Computed values

Task: estimate the HSE06 ΔSCF on r2SCAN+rVV10 geometries result for a surface Zn atom (bonded to 3 O, and to N of the adsorbate; 1.7 Å below the adsorbate-free surface's top heavy atom) beside intact adsorbed aniline on bare amorphous InGaZnO4 (coverage 0.86 per nm²) (remark: its lab check passed, but had no case like this; one small patch, and a learned potential made the glass).
Answer: Zn 2p3/2 binding energy shift relative to the substrate peak 0.27 eV

Q: What does HSE06 ΔSCF on r2SCAN+rVV10 geometries give for a surface Zn atom (bonded to 3 O, and to O of the adsorbate; 1.4 Å below the adsorbate-free surface's top heavy atom) beside the adsorbed product of the step O-InMe2* + H2O → O-InMe(OH)* + CH4 (earlier: InMe3 binds at O-H and loses Me as CH4) on hydroxylated (0001) surface of wurtzite ZnO with 5.6 bridging OH groups per nm² (coverage 0.92 per nm²) (remark: its lab check passed, but had no case like this; the slab has an unscreened polarization field; the slab's own field lowers the top's lines by roughly 0.2 eV against the substrate's; the product may have lower forms)?
A: The Zn 2p3/2 binding energy shift relative to the substrate peak is -0.02 eV.